Calculated properties

compound	symmetry	case	method	remark	specific surface energy [J/m^2]	lab value
L12 TiPd3	-	(111) face, film thickness 6.7 Å	PBE	doubtful: it includes the strain energy of another functional's geometry	1.64	-
As2 Mo1 Rb1 Ru1	I-4m2	(100) face, film thickness 5.8 Å	MACE-MPA-0 (machine-learned potential)	-	0.92	-
Ir1 S1 Sb1	Pmn2_1	(100) face, film thickness 3.8 Å	LDA	-	1.13	-
CeNi2Ge2	I4/mmm	(100) surface, 8.2 Å film	PBEsol	-	1.59	-
KInTe2	I4/mcm	(101) surface, 5.7 Å film	rSCAN	doubtful: it includes the strain energy of another functional's geometry	0.16	-
BeAlB	F-43m	(110) surface, 8.7 Å film	PBE+D3(BJ)	doubtful: it includes the strain energy of another functional's geometry	2.30	-
ordered NiGe0.5Si0.5	Pmc2_1	(010) face, film thickness 17.2 Å	MACE-MPA-0 (machine-learned potential)	-	1.86	-
N5 Sc4 Y1	C2/m	(100) face, film thickness 18.8 Å	PET-OMat-S+D3(BJ) (machine-learned potential)	-	3.33	-
AuCu	Pmmn	(100) surface, 8.4 Å film	PBE	doubtful: it includes the strain energy of another functional's geometry	1.17	-
Cd2 Te3 Zn1	Imm2	(100) face, film thickness 8.9 Å	PBEsol	-	0.27	-
Al6 Mo1 Ti1	C2/m	(010) face, film thickness 5.7 Å	EAM (force field)	-	1.05	-
ordered Mg0.5Cd0.5S	P3m1	(11-20) face, film thickness 6.1 Å	PBEsol	-	0.52	-
O2 Si1	Cc	(010) face, film thickness 13.1 Å	r2SCAN	-	1.97	O2 Si1 (phase not stated): mean surface energy = 0.287 J/m²
Al1 Ga2 Sb3	P3m1	(11-20) face, film thickness 8.8 Å	PET-MAD-S 1.6 (machine-learned potential)	-	0.60	-
wurtzite CdSe	-	(11-20) face, film thickness 6.4 Å	PBE	doubtful: it includes the strain energy of another functional's geometry	0.25	-
F1 Ni1 V1	R3m	(11-20) face, film thickness 6.6 Å	PET-OMAD-S (machine-learned potential)	-	1.48	-
Ga1 In2	Fmmm	(010) face, film thickness 7.2 Å	PW91	doubtful: it includes the strain energy of another functional's geometry	0.28	-
Ti3Ag	Pm-3m	(111) surface, 11.7 Å film	LDA	doubtful: it includes the strain energy of another functional's geometry	2.00	-
As2 Co1 Mn1	Pmn2_1	(100) face, film thickness 3.4 Å	LDA	doubtful: it includes the strain energy of another functional's geometry	1.22	-
zinc-blende CdTe	F-43m	(110) surface, 4.7 Å film	LAK	doubtful: it includes the strain energy of another functional's geometry	0.24	-
Ag1 Li1	R-3m	(10-10) face, film thickness 5.9 Å	PBE	-	0.71	-
Ca1 Cd4 Sb4 Sr1	C2/m	(010) face, film thickness 9.4 Å	PET-MAD-S 1.6 (machine-learned potential)	-	0.57	-
orthorhombic NiSi	Pnma	(100) face, film thickness 7.7 Å	WC	doubtful: it includes the strain energy of another functional's geometry	2.56	-
rutile-type PdF2	-	(100) face, film thickness 7.2 Å	vdW-DF-cx	doubtful: it includes the strain energy of another functional's geometry	0.67	-